Computed values

## gas-phase dissociative electron attachment e⁻ + ReO3(OMe) → ReO2(OMe)⁻ + O
r2SCAN-D4//ωB97X-D3(BJ) results
remark: not checked against measurements
thermodynamic threshold (T = 0 K): 4.77 eV